[r2SCAN] orthorhombic Zr2Al (Cmcm): field gradient Vzz (Al) = -1.50 ×10²¹ V/m², field gradient's asymmetry (Al) = 0.50, quadrupole coupling size (Al) = 5.31 MHz, highest NQR line (Al) = 1.52 MHz
[r2SCAN+rVV10] Ba2CaSe3 (P-3m1): field gradient Vzz (Ba) = -2.58 ×10²¹ V/m², field gradient's asymmetry (Ba) = 0.00, quadrupole coupling size (Ba) = 14.7 MHz, highest NQR line (Ba) = 7.37 MHz, field gradient Vzz (Ca) = 0.79 ×10²¹ V/m², field gradient's asymmetry (Ca) = 0.00
[r2SCAN] Ac2RuO6H (P21/c): field gradient Vzz (Ac) = 43.0 ×10²¹ V/m², field gradient's asymmetry (Ac) = 0.67, field gradient Vzz (Ru) = -4.12 ×10²¹ V/m², field gradient's asymmetry (Ru) = 0.18, quadrupole coupling size (Ru) = 45.9 MHz, highest NQR line (Ru) = 13.7 MHz
[r2SCAN] orthorhombic Zr3N (Cmme): field gradient Vzz (N) = 0.14 ×10²¹ V/m², field gradient's asymmetry (N) = 0.44, quadrupole coupling size (N) = 0.069 MHz, highest NQR line (N) = 0.059 MHz